First-principles data

A 2D sheet of ordered Cd₀.₅Mg₀.₂₅Zn₀.₂₅Cl₂ was studied in PBE, where its calculated band gap Eg equals 4.1 eV.
The (112̄0) surface of ordered GaAs₀.₅Sb₀.₅ (space group P3m1) (d_slab = 8.5 Å) was studied in PBE, where its calculated band gap Eg equals 1.1 eV. Experiment gives bulk GaAs0.5Sb0.5 (alloy, F-43m) a band gap of 0.81 eV.
Within r²SCAN, the (110) surface of Al (space group Fm-3m) (7.1 Å film) (remark: doubtful: it includes the strain energy of another functional's geometry) is found to have a surface energy of 1.1 J/m^2. In experiments on Al (Fm-3m), the mean surface energy is 1.08 J/m² (at the melting point).
A neutral Pb vacancy (site 2 of 2) in Pb3Se2Te (space group Immm) (30-atom cell) was studied in PBEsol, where its calculated largest gap near EF equals 0.522 eV and its calculated gap between the highest occupied and lowest unoccupied levels equals 0.000 eV.
Within PBE, ordered MgAl₀.₂₅In₀.₇₅ (space group R3̄m) (remark: doubtful: it includes the strain energy of another functional's geometry) is found to have a mixing energy relative to MgAl and MgIn in the R3̄m structure of 19.66 meV per atom.
Within PBEsol, the (010) surface of ordered Hf₀.₅Zr₀.₅Si (space group P2₁/c) (d_slab = 13.8 Å) is found to have a vacuum work function of 2.8 eV.
Within PBE, neutral Cu at an interstitial site (Cuᵢ) in ordered Si₀.₅Ge₀.₅ (space group P3m1) (in the germanium-rich limit, using a cell of 32 atoms) (remark: doubtful: it includes the strain energy of another functional's geometry) is found to have a formation energy E_f of 1.9 eV.
Within PBEsol, a 2D sheet of Sn₃TeSe₅ (remark: doubtful: it includes the strain energy of another functional's geometry) is found to have a mixing energy relative to isostructural SnTe₂ and SnSe₂ sheets of 6.995 meV per atom.